W_Al at the Σ5 (310)[001] STGB in L1₂ Al$_3$Sc, one solute atom per 1.06 nm² | GGA-PBEsol (remark: not checked against measurements) | Rice-Wang change in work of separation per solute atom, solute left in its as-cleaved position (negative if embrittling): 1.07 eV
H at the [1$\bar{2}$10](10$\bar{1}$2) STGB in hcp Ru (tilt axis [1$\bar{2}$10], boundary plane (10$\bar{1}$2)), one solute atom per 0.69 nm² | r²SCAN (remark: only its sign was checked against measurements) | Rice-Wang change in cleavage work per impurity atom (negative when embrittling), impurity at its minimum-energy site on either cleaved surface: -0.82 eV | change in ideal work of separation per area, solute in its most stable free-surface site on either side: -0.19 J/m²
Al at the Cu(111)/Ru(0001) coincidence interface, one solute atom per 0.72 nm², matched at 13:12 surface cells, rotated by 16.1°, Ru strained by -2.7% and -2.7% | GGA-PBEsol (remark: the same calculation in r2SCAN missed its lab check; an idealized interface, with no sites tried inside the Ru; the conductor would break within itself first) | ΔW$_{sep}$ per solute atom (Rice-Wang), solute on the Ru fracture surface, negative for embrittlement: 0.72 eV
Ru substituting for Ni at the Σ3 (111)[1$\bar{1}$0] symmetric tilt grain boundary in NiAl with the CsCl structure, one solute atom per 0.57 nm² | GGA-PBEsol (remark: not checked against measurements) | Rice-Wang change in cleavage work per impurity atom (negative when embrittling), impurity at its minimum-energy site on either cleaved surface: 0.03 eV
Cl at the Ir/TaN coincidence phase boundary, (111) plane of Ir against the Ta-terminated (0001) plane of WC-type TaN, one solute atom per 1.02 nm², matched at 16:13 surface cells, rotated by 13.9°, TaN strained by 2.7% and 2.7% | GGA-PBEsol (remark: the same calculation in r2SCAN missed its lab check; an idealized interface, with no sites tried inside the TaN; the conductor would break within itself first) | change in Griffith work of interfacial separation per solute atom (Rice-Wang, negative if embrittling), solute on the TaN fracture surface: -6.77 eV
Cl at the Cu Σ3 (112)[1$\bar{1}$0] symmetric tilt GB (fcc), one solute atom per 0.63 nm² | GGA-PBEsol (remark: only its sign in r2SCAN was checked against measurements) | Rice-Wang change in cleavage work per impurity atom (negative when embrittling), impurity at its minimum-energy site on either cleaved surface: -3.35 eV
Al at the Ir(111)/bcc Ta(110) coincidence interface, one solute atom per 0.77 nm², matched at 6:5 surface cells, rotated by 19.5°, Ta strained by 0.8% and -1.3% | RPBE (remark: the same calculation in r2SCAN missed its lab check; an idealized interface, with no sites tried inside the Ta; the conductor would break within itself first) | ΔW$_{sep}$ per solute atom (Rice-Wang), solute on the Ta fracture surface, negative for embrittlement: 1.44 eV
Zn at the Cu/TaN coincidence phase boundary, (111) plane of Cu against the N-terminated (0001) plane of WC-type TaN, one solute atom per 0.66 nm², matched at 4:3 surface cells, rotated by 30°, TaN strained by -0.6% and -0.6% | r²SCAN (remark: this method missed its lab check; an idealized interface, with no sites tried inside the TaN; the fracture surfaces are metastable) | change in Griffith work of interfacial separation per solute atom (Rice-Wang, negative if embrittling), solute on the TaN fracture surface: 0.20 eV | solute-induced change in the work of separation per unit area, with the solute left on the TaN fracture surface: 0.05 J/m²
interstitial F at the metastable form of the coincidence interface of IrAl(110) with O-terminated α-quartz SiO2(0001), one solute atom per 1.27 nm², matched at 10:6 surface cells, rotated by 0°, SiO2 strained by 1.4% and -0.6% | RPBE (remark: the same calculation in r2SCAN missed its lab check; an idealized interface, with no sites tried inside the SiO2; the partner has distorted; the clean interface may be only metastable; the conductor would break within itself first; the fracture surfaces are metastable; the bare oxygen-rich face may have a lower form) | change in Griffith work of interfacial separation per solute atom (Rice-Wang, negative if embrittling), solute on the IrAl fracture surface: -1.72 eV
Cl substituting for Ni at the coincidence interface of NiAl(110) with two sheets of graphene, one solute atom per 1.04 nm², matched at 9:20 surface cells, rotated by 30°, graphene strained by 0.8% and -1.2% | r2SCAN+rVV10 (remark: the same calculation in r2SCAN missed its lab check; an idealized interface, with no sites tried inside the graphene) | change in Griffith work of interfacial separation per solute atom (Rice-Wang, negative if embrittling), solute on the NiAl fracture surface: -0.60 eV | solute-induced change in the work of separation per unit area, with the solute left on the NiAl fracture surface: -0.09 J/m²
interstitial O at the coincidence interface of RuAl(110) with N-terminated TiN(111), one solute atom per 1.64 nm², matched at 13:21 surface cells, rotated by 11.3°, TiN strained by 1.7% and -1.2% | r²SCAN (remark: this method missed its lab check; an idealized interface, with no sites tried inside the TiN; the host has moments that may be an artifact) | change in Griffith work of interfacial separation per solute atom (Rice-Wang, negative if embrittling), solute on the RuAl fracture surface: -1.62 eV | solute-induced change in the work of separation per unit area, with the solute left on the RuAl fracture surface: -0.16 J/m²
Sn on the Si site at the Σ11 (113)[1$\bar{1}$0] symmetric tilt grain boundary in fluorite CoSi$_2$, one solute atom per 0.94 nm² | RPBE (remark: not checked against measurements; the fracture surfaces are metastable) | Rice-Wang change in work of separation per solute atom, solute left in its as-cleaved position (negative if embrittling): -0.65 eV
Ag at the Σ5 (001) twist grain boundary in bcc Mo, one solute atom per 0.99 nm² | r²SCAN (remark: only its sign was checked against measurements) | Rice-Wang change in work of separation per solute atom, solute left in its as-cleaved position (negative if embrittling): -1.55 eV | ΔW$_{sep}$ per unit area, no solute redistribution after cleavage: -0.25 J/m²
Si at the coincidence interface of Rh(111) with Ti-terminated TiN(111), one solute atom per 1.00 nm², matched at 16:13 surface cells, rotated by 13.9°, TiN strained by -0.4% and -0.4% | RPBE (remark: the same calculation in r2SCAN missed its lab check; an idealized interface, with no sites tried inside the TiN; the conductor would break within itself first) | ΔW$_{sep}$ per solute atom (Rice-Wang), solute on the Rh fracture surface, negative for embrittlement: -0.54 eV
interstitial B at the metastable form of the coincidence interface of Si-terminated NiSi2(111) with O-terminated α-quartz SiO2(0001), one solute atom per 0.88 nm², matched at 7:4 surface cells, rotated by 19.1°, SiO2 strained by 2.4% and 2.4% | RPBE (remark: the same calculation in r2SCAN missed its lab check; an idealized interface, with no sites tried inside the SiO2; the partner has distorted; the clean interface may be only metastable; the conductor would break within itself first; the fracture surfaces are metastable; the bare oxygen-rich face may have a lower form) | change in Griffith work of interfacial separation per solute atom (Rice-Wang, negative if embrittling), solute on the NiSi$_2$ fracture surface: -0.10 eV
As substituting for Si at the (211) twin boundary in C11b WSi$_2$, one solute atom per 0.85 nm² | r²SCAN (remark: not checked against measurements) | Rice-Wang change in cleavage work per impurity atom (negative when embrittling), impurity at its minimum-energy site on either cleaved surface: -1.44 eV | change in ideal work of separation per area, solute in its most stable free-surface site on either side: -0.27 J/m² | surface segregation energy from a substitutional site in bulk WSi$_2$, solute at its most stable site on either fracture surface (negative if bound): -2.09 eV
S substituting for Si at the coincidence interface of C54 TiSi2(001) with Si-terminated 3C-SiC(111), one solute atom per 0.59 nm², matched at 3:7 surface cells, rotated by 10.7°, SiC strained by 1.6% and 1%, with a the shortest axis and c the longest | RPBE (remark: the same calculation in r2SCAN missed its lab check; an idealized interface, with no sites tried inside the SiC) | change in Griffith work of interfacial separation per solute atom (Rice-Wang, negative if embrittling), solute on the TiSi$_2$ fracture surface: -1.14 eV
oxygen segregated at the Ir(111)∥TiN(001) coincidence interface, one solute atom per 1.02 nm², matched at 16:11 surface cells, rotated by 4.3°, TiN strained by 3.6% and 0.3% | r²SCAN (remark: this method missed its lab check; an idealized interface, with no sites tried inside the TiN) | change in Griffith work of interfacial separation per solute atom (Rice-Wang, negative if embrittling), solute on the TiN fracture surface: -2.43 eV | solute-induced change in the work of separation per unit area, with the solute left on the TiN fracture surface: -0.38 J/m²
interstitial H at the (011) twin boundary in C54 TiSi$_2$, one solute atom per 1.13 nm², with a the shortest axis and c the longest | RPBE (remark: not checked against measurements) | Rice-Wang change in cleavage work per impurity atom (negative when embrittling), impurity at its minimum-energy site on either cleaved surface: -0.62 eV
S substituting for Si at the coincidence interface of Si-terminated CoSi2(111) with bcc Ta(110), one solute atom per 1.22 nm², matched at 5:8 surface cells, rotated by 24.7°, Ta strained by 0.5% and -1.5% | GGA-PBEsol (remark: the same calculation in r2SCAN missed its lab check; an idealized interface, with no sites tried inside the Ta; the conductor would break within itself first) | ΔW$_{sep}$ per solute atom (Rice-Wang), solute on the Ta fracture surface, negative for embrittlement: -1.70 eV
Sn at the Mo(110)/β-Si$_3$N$_4$(0001) coincidence interface, one solute atom per 1.05 nm², matched at 15:2 surface cells, rotated by 19.5°, Si3N4 strained by 3.6% and 1.5% | RPBE (remark: the same calculation in r2SCAN missed its lab check; an idealized interface, with no sites tried inside the Si3N4; the fracture surfaces are metastable; includes a transfer of charge that parted faces wouldn't have) | change in Griffith work of interfacial separation per solute atom (Rice-Wang, negative if embrittling), solute on the Si$_3$N$_4$ fracture surface: -0.42 eV
Ni-site Cl at the (011) twin boundary in NiSi (MnP structure type), one solute atom per 0.66 nm² | RPBE (remark: not checked against measurements; a lower, rearranged form isn't counted) | Rice-Wang change in cleavage work per impurity atom (negative when embrittling), impurity at its minimum-energy site on either cleaved surface: -4.77 eV
Sn occupying Cu sites at the (211) twin boundary of θ-CuAl$_2$, one solute atom per 0.74 nm² | r²SCAN (remark: not checked against measurements; a lower, rearranged form isn't counted) | Rice-Wang change in cleavage work per impurity atom (negative when embrittling), impurity at its minimum-energy site on either cleaved surface: -2.32 eV | change in ideal work of separation per area, solute in its most stable free-surface site on either side: -0.50 J/m² | surface segregation energy from a substitutional site in bulk CuAl$_2$, solute at its most stable site on either fracture surface (negative if bound): -2.69 eV
N segregant at the Σ3 (111)[1$\bar{1}$0] STGB in bcc W, one solute atom per 0.70 nm² | r²SCAN (remark: only its sign was checked against measurements) | Rice-Wang change in work of separation per solute atom, solute left in its as-cleaved position (negative if embrittling): 0.27 eV | ΔW$_{sep}$ per unit area, no solute redistribution after cleavage: 0.06 J/m²